Relaxed structures from a DFT study of interstitial O in In2O3 (Ia-3)

They can include metastable forms, forms that only their symmetry keeps from distorting, and reference structures, such as a clean host or a free molecule. Many lattices were held, and may come from another functional. Learned potentials proposed many of the starting structures, and made any amorphous part.

A supercell with the defect (32 In and 49 O atoms, charge -2), relaxed in r2SCAN:
81
Lattice="0 10.157 0 0 0 -10.157 -10.157 0 0" pbc="T T T"
In -7.626 2.877 -10.142
In -10.098 5.102 -10.127
In -5.108 10.098 -10.133
O -6.532 1.314 -9.166
O -8.704 6.42 -9.157
O -1.422 8.814 -9.181
O -3.579 3.71 -9.025
O -4.108 6.468 -8.867
O -3.75 0.963 -8.77
O -0.969 1.421 -8.811
O -9.135 3.651 -8.765
O -6.369 4.107 -8.766
O -6.078 8.705 -8.815
O -1.315 6.071 -8.704
O -8.819 9.181 -8.739
In -5.074 2.535 -7.967
In -10.153 7.628 -7.945
In -2.2 0.033 -7.642
In -7.915 5.053 -7.615
In -2.877 5.093 -7.609
In -7.289 10.152 -7.607
In -0.003 2.539 -7.276
In -5.053 7.621 -7.321
O -8.82 0.968 -6.483
O -1.317 4.126 -6.501
O -6.421 6.079 -6.532
O -3.736 9.221 -6.514
O -6.054 1.423 -6.422
O -4.146 3.651 -6.436
O -9.182 6.495 -6.416
O -0.968 8.753 -6.414
O -3.651 6.47 -6.104
O -6.495 8.82 -6.053
O -1.428 1.358 -6.041
O -8.722 3.736 -6.015
In -5.076 0.033 -5.067
In -0.019 0.019 -5.06
In -2.549 2.921 -5.104
In -5.103 5.109 -5.138
In -7.629 7.291 -5.083
In -2.539 7.958 -5.076
In -7.593 2.201 -5.045
In -0.011 5.076 -5.046
O -3.642 1.379 -4.115
O -6.466 3.751 -4.116
O -1.422 6.425 -4.109
O -8.753 8.821 -4.11
O -3.668 4.283 -3.917
O -6.069 6.533 -3.765
O -4.126 8.734 -3.762
O -6.425 0.971 -3.657
O -9.194 1.428 -3.721
O -0.964 3.642 -3.699
O -8.814 6.054 -3.655
O -1.358 9.195 -3.65
In -0.033 7.593 -2.878
In -4.944 2.643 -2.817
In -7.958 0.002 -2.539
In -7.269 5.075 -2.544
In -2.921 10.131 -2.53
In -2.262 4.944 -2.436
In -10.13 2.549 -2.158
In -5.093 7.627 -2.202
O -3.609 3.608 -1.468
O -3.71 6.21 -1.5
O -1.377 0.962 -1.437
O -4.282 1.161 -1.413
O -6.209 3.581 -1.369
O -8.798 4.145 -1.426
O -6.469 9.134 -1.427
O -0.963 6.466 -1.328
O -9.221 8.72 -1.341
O -8.734 1.316 -0.952
O -6.468 6.369 -0.971
O -3.651 8.798 -0.933
O -1.162 3.667 -0.797
In -4.898 4.898 -0.18
In -2.641 2.262 -0.134
In -0.032 0.01 -0.001
In -2.535 7.269 -0.004
In -7.62 7.914 -0.025

A supercell with the defect (32 In and 49 O atoms, charge -2), relaxed in HSE06:
81
Lattice="0 10.157 0 0 0 -10.157 -10.157 0 0" pbc="T T T"
In -7.626 2.874 -10.143
In -10.1 5.1 -10.127
In -5.109 10.1 -10.135
O -6.534 1.31 -9.16
O -8.703 6.417 -9.158
O -1.422 8.814 -9.177
O -3.585 3.716 -9.025
O -4.095 6.468 -8.862
O -3.749 0.974 -8.777
O -0.967 1.413 -8.804
O -9.131 3.65 -8.765
O -6.373 4.095 -8.767
O -6.077 8.703 -8.818
O -1.31 6.076 -8.701
O -8.819 9.173 -8.739
In -5.074 2.536 -7.964
In -10.152 7.629 -7.943
In -2.202 0.035 -7.645
In -7.914 5.052 -7.617
In -2.873 5.092 -7.609
In -7.291 10.152 -7.607
In 0 2.537 -7.276
In -5.052 7.619 -7.322
O -8.819 0.973 -6.478
O -1.315 4.119 -6.498
O -6.417 6.077 -6.532
O -3.739 9.218 -6.517
O -6.058 1.422 -6.422
O -4.14 3.654 -6.438
O -9.173 6.496 -6.417
O -0.973 8.758 -6.416
O -3.649 6.47 -6.105
O -6.496 8.819 -6.062
O -1.429 1.359 -6.044
O -8.718 3.738 -6.017
In -5.077 0.033 -5.068
In -0.02 0.02 -5.058
In -2.55 2.921 -5.103
In -5.1 5.109 -5.135
In -7.628 7.292 -5.083
In -2.537 7.96 -5.078
In -7.59 2.202 -5.043
In -0.01 5.078 -5.045
O -3.647 1.383 -4.11
O -6.459 3.75 -4.105
O -1.413 6.431 -4.112
O -8.758 8.82 -4.105
O -3.667 4.28 -3.918
O -6.075 6.534 -3.769
O -4.119 8.737 -3.763
O -6.431 0.967 -3.666
O -9.192 1.429 -3.72
O -0.968 3.647 -3.696
O -8.813 6.058 -3.656
O -1.359 9.192 -3.649
In -0.035 7.591 -2.876
In -4.941 2.645 -2.81
In -7.959 0 -2.542
In -7.271 5.074 -2.542
In -2.922 10.132 -2.529
In -2.269 4.941 -2.433
In -10.132 2.55 -2.157
In -5.092 7.626 -2.204
O -3.61 3.609 -1.467
O -3.715 6.21 -1.493
O -1.383 0.969 -1.432
O -4.281 1.159 -1.412
O -6.209 3.586 -1.363
O -8.797 4.139 -1.424
O -6.471 9.131 -1.429
O -0.974 6.46 -1.329
O -9.219 8.718 -1.34
O -8.737 1.315 -0.959
O -6.468 6.373 -0.983
O -3.653 8.797 -0.938
O -1.16 3.668 -0.799
In -4.897 4.897 -0.181
In -2.644 2.269 -0.137
In -0.033 0.01 -0.001
In -2.536 7.271 -0.004
In -7.619 7.914 -0.026

A supercell with the defect (32 In and 49 O atoms, charge -2), relaxed in PBEsol:
81
Lattice="0 10.157 0 0 0 -10.157 -10.157 0 0" pbc="T T T"
In -7.628 2.879 -10.142
In -10.098 5.106 -10.128
In -5.107 10.099 -10.13
O -6.531 1.315 -9.163
O -8.704 6.421 -9.154
O -1.42 8.815 -9.178
O -3.584 3.711 -9.026
O -4.105 6.465 -8.862
O -3.75 0.967 -8.771
O -0.975 1.423 -8.814
O -9.137 3.653 -8.768
O -6.373 4.106 -8.77
O -6.081 8.705 -8.814
O -1.314 6.073 -8.705
O -8.818 9.18 -8.744
In -5.077 2.536 -7.968
In -10.151 7.629 -7.946
In -2.2 0.033 -7.644
In -7.918 5.051 -7.614
In -2.878 5.094 -7.607
In -7.289 10.151 -7.606
In -0.002 2.537 -7.277
In -5.051 7.621 -7.319
O -8.819 0.97 -6.48
O -1.318 4.122 -6.502
O -6.421 6.081 -6.532
O -3.735 9.218 -6.511
O -6.056 1.42 -6.422
O -4.146 3.652 -6.436
O -9.18 6.491 -6.418
O -0.971 8.755 -6.415
O -3.652 6.467 -6.099
O -6.492 8.818 -6.056
O -1.426 1.357 -6.045
O -8.723 3.735 -6.017
In -5.075 0.032 -5.066
In -0.019 0.019 -5.06
In -2.55 2.919 -5.107
In -5.105 5.108 -5.137
In -7.629 7.29 -5.084
In -2.537 7.958 -5.076
In -7.592 2.2 -5.046
In -0.012 5.076 -5.046
O -3.64 1.375 -4.114
O -6.465 3.751 -4.112
O -1.424 6.421 -4.102
O -8.756 8.82 -4.108
O -3.672 4.273 -3.913
O -6.072 6.531 -3.764
O -4.123 8.733 -3.76
O -6.421 0.976 -3.656
O -9.19 1.427 -3.722
O -0.965 3.641 -3.703
O -8.814 6.057 -3.659
O -1.357 9.191 -3.651
In -0.033 7.592 -2.878
In -4.943 2.645 -2.821
In -7.958 0.002 -2.541
In -7.268 5.077 -2.543
In -2.92 10.13 -2.529
In -2.258 4.942 -2.434
In -10.128 2.55 -2.16
In -5.093 7.628 -2.2
O -3.61 3.61 -1.465
O -3.71 6.209 -1.494
O -1.375 0.965 -1.438
O -4.276 1.165 -1.41
O -6.208 3.585 -1.369
O -8.798 4.145 -1.425
O -6.467 9.137 -1.426
O -0.967 6.466 -1.329
O -9.218 8.724 -1.343
O -8.733 1.317 -0.956
O -6.464 6.373 -0.973
O -3.651 8.799 -0.932
O -1.166 3.671 -0.805
In -4.899 4.899 -0.179
In -2.643 2.257 -0.134
In -0.032 0.012 -0.003
In -2.535 7.268 -0.001
In -7.621 7.917 -0.027

A supercell with the defect (32 In and 49 O atoms, charge -2), relaxed in RPBE:
81
Lattice="0 10.157 0 0 0 -10.157 -10.157 0 0" pbc="T T T"
In -7.628 2.879 -10.142
In -10.093 5.11 -10.123
In -5.112 10.093 -10.126
O -6.544 1.31 -9.166
O -1.431 8.819 -9.179
O -8.69 6.417 -9.15
O -3.566 3.706 -9.025
O -4.116 6.468 -8.873
O -3.76 0.956 -8.759
O -0.981 1.436 -8.825
O -9.138 3.642 -8.771
O -6.363 4.117 -8.767
O -6.086 8.691 -8.818
O -1.309 6.07 -8.692
O -8.826 9.186 -8.734
In -5.078 2.534 -7.971
In -10.151 7.631 -7.943
In -2.2 0.032 -7.641
In -7.914 5.048 -7.612
In -2.879 5.094 -7.606
In -7.292 10.151 -7.604
In -0.007 2.537 -7.279
In -5.048 7.623 -7.321
O -8.83 0.967 -6.492
O -1.311 4.128 -6.512
O -6.417 6.086 -6.545
O -3.741 9.221 -6.521
O -6.056 1.432 -6.418
O -4.154 3.642 -6.431
O -9.186 6.501 -6.409
O -0.967 8.744 -6.405
O -3.642 6.464 -6.098
O -1.439 1.352 -6.043
O -8.714 3.742 -6.014
O -6.501 8.827 -6.05
In -5.075 0.034 -5.068
In -0.021 0.021 -5.057
In -2.549 2.923 -5.108
In -5.11 5.113 -5.142
In -7.631 7.293 -5.085
In -2.537 7.956 -5.072
In -7.594 2.2 -5.047
In -0.011 5.075 -5.045
O -3.625 1.368 -4.121
O -6.477 3.761 -4.123
O -1.437 6.41 -4.097
O -8.744 8.83 -4.111
O -3.672 4.289 -3.912
O -6.069 6.544 -3.769
O -4.129 8.723 -3.767
O -9.193 1.439 -3.727
O -0.957 3.626 -3.71
O -6.41 0.982 -3.642
O -8.818 6.057 -3.647
O -1.352 9.193 -3.639
In -0.032 7.594 -2.878
In -4.944 2.644 -2.835
In -7.955 0.007 -2.541
In -7.265 5.078 -2.545
In -2.924 10.128 -2.529
In -2.243 4.944 -2.435
In -10.128 2.549 -2.155
In -5.094 7.628 -2.199
O -1.368 0.957 -1.453
O -3.604 3.604 -1.471
O -3.705 6.21 -1.512
O -4.291 1.165 -1.409
O -6.209 3.567 -1.373
O -8.803 4.153 -1.436
O -6.464 9.137 -1.436
O -0.955 6.478 -1.319
O -9.221 8.714 -1.336
O -6.467 6.363 -0.962
O -8.723 1.311 -0.95
O -3.641 8.803 -0.924
O -1.166 3.672 -0.79
In -4.896 4.896 -0.182
In -2.641 2.243 -0.132
In -0.033 0.01 -0.003
In -2.533 7.264 0
In -7.623 7.914 -0.03
